Simulation summary

When ErAgTe$_{2}$ (P$\bar{4}$2$_{1}$m, No. 113) is calculated with r2SCAN+rVV10, the cell volume per atom is 28.6 Å^3/atom.
We ran r2SCAN+rVV10 on CuAl$_{31}$Bi$_{16}$P$_{16}$ (C2, No. 5) and found that its cell volume per atom is 25.2 Å^3/atom.